Calculated properties

## Ga<sub>2</sub>TeS (space group P6<sub>3</sub>mc, No. 186), at a pressure of 3 GPa
DFT (LDA) results
frequency of the lowest Γ-point optical mode (negative values denote imaginary frequencies): 27.80 cm-1